{"compound": "SeZn", "system": "-1.6% strain applied along the [001] axis", "method": "GGA-PBEsol", "strain energy [meV per atom]": 0.988, "uniaxial stress σ (positive in tension) [GPa]": -0.762}
{"compound": "ZnTe", "space_group": "F-43m", "system": "+0.8% biaxial strain in the (001) plane", "method": "SevenNet-l3i5 (machine-learned potential)", "strain energy [meV per atom]": 0.566, "average in-plane stress (tensile positive) [GPa]": 0.386}
{"compound": "C₂Ca-I", "system": "ε = +3% along [110], all other strain components zero", "method": "PW91", "strain energy [meV per atom]": 3.681, "uniaxial stress σ (positive in tension) [GPa]": 2.514}
{"compound": "CuAu-ordered Ga₀.₅Al₀.₅N", "system": "+0.5% equibiaxial strain in (001)", "method": "r²SCAN+rVV10", "strain energy [meV per atom]": 0.427, "average in-plane stress (tensile positive) [GPa]": 1.351}
{"compound": "ordered Sn₀.₂₅Si₀.₇₅", "space_group": "P3m1", "system": "-0.8% equibiaxial strain in (0001)", "method": "GFN1-xTB (tight binding)", "strain energy [meV per atom]": 1.424, "average in-plane stress (tensile positive) [GPa]": -1.187}
{"compound": "cubic SrF2", "space_group": "Fm-3m", "system": "-1.5% biaxial strain in the (110) plane", "method": "PET-OMAD-S (machine-learned potential)", "strain energy [meV per atom]": 2.912, "average in-plane stress (tensile positive) [GPa]": -2.001}
{"compound": "white tin (Sn)", "system": "+1.5% equibiaxial strain in (001)", "method": "GFN1-xTB (tight binding)", "strain energy [meV per atom]": 8.176, "average in-plane stress (tensile positive) [GPa]": 3.591}
{"compound": "BeSeTeZn", "space_group": "P3m1", "system": "-0.75% equibiaxial strain in (0001)", "method": "DFT-LDA", "strain energy [meV per atom]": 1.339, "average in-plane stress (tensile positive) [GPa]": -1.145}
{"compound": "alpha-LiAlO2", "space_group": "R-3m", "system": "+3.38% shear strain between [0001] and [1-100]", "method": "PBE+D3", "strain energy [meV per atom]": 2.056, "shear component of the stress tensor [GPa]": 2.489}
{"compound": "B1 NSc", "system": "-1.2% equibiaxial strain in (001)", "method": "r²SCAN", "strain energy [meV per atom]": 5.011, "average in-plane stress (tensile positive) [GPa]": -6.060}
{"compound": "ordered Si₀.₅Ge₀.₅", "space_group": "Pmma", "system": "-1% equibiaxial strain in (001)", "method": "GFN1-xTB (tight binding)", "strain energy [meV per atom]": 1.748, "average in-plane stress (tensile positive) [GPa]": -1.216}
{"compound": "zinc-blende BP", "space_group": "F4̄3m", "system": "-0.5% strain applied along the [111] axis", "method": "GGA-PBEsol", "strain energy [meV per atom]": 0.466, "uniaxial stress σ (positive in tension) [GPa]": -2.077}